First-principles data

According to r2SCAN ΔSCF on r2SCAN+rVV10 geometries, a Pt atom (bonded to 7 C) of intact adsorbed Pt(MeCp)Me3 on clean Co(0001) (coverage 1.19 per nm²) (remark: not checked against measurements; at best metastable, as a reacted form is lower; less sure for a transition metal in a compound) has an initial-state part of the Pt 4f7/2 shift (relative to Pt bonded to 8 C in gaseous Pt(MeCp)Me3, after adding the adsorbate-free surface's work function) of 1.60 eV.